Calculated properties

We ran DFT (LDA) on bct Sn (I4/mmm, no. 139) and found that its compression modulus is 59 GPa. When it is measured, the bulk modulus is 56.65 GPa (body-centered tetragonal, high-pressure phase, extrapolated to zero pressure, diamond anvil XRD).

We ran PBE+U on tetragonal BaEuGe4P4 (P42mc, no. 105) and found that its highest spin moment of any atom is 6.740 μ_B.

When rhombohedral Zr4WSi5 (R-3m, no. 166) (under 2 GPa) is calculated with DFT-r2SCAN, the lattice parameter along the a axis is 3.753 Å, the unit-cell parameter c is 45.55 Å, the mass density is 6.181 g/cm^3, the mean NN distance is 2.629 Å, the shortest Si–neighbor distance in the first coordination shell is 2.502 Å and the maximum first-shell Si–neighbour separation r_max is 2.688 Å.

When tetragonal WReO6 (P4/mmm, no. 123) is calculated with DFT-PBEsol, the average volume per atom is 14 Å3/atom.

We ran GW (G0W0@PBE) on Cs3ClBr2 (P-6m2) and found that its theoretical minimum direct band gap is 6.818 eV.

When cubic TaRu2Ag (Fm-3m, no. 225) (under 20 GPa) is calculated with DFT-PBEsol, the lattice parameter along the a axis is 6.085 Å, the mass density is 14.48 g/cm^3, the mean NN distance is 2.635 Å, the shortest Ta–neighbor distance in the first coordination shell is 2.635 Å, the maximum first-shell Ta–neighbour separation r_max is 2.635 Å and the relative change in volume ΔV/V0 is -6.661 %.

We ran PBE+U on orthorhombic EuNd2Tl3In2 (Cmcm, no. 63) and found that its lattice parameter along the a axis is 10.43 Å, its unit-cell parameter b is 8.437 Å and its unit-cell parameter c is 10.67 Å.

We ran DFT-PBE on rhombohedral ordered Sc0.5Ga0.5N (R-3m, no. 166) and found that its θD from elastic constants is 610.0 K.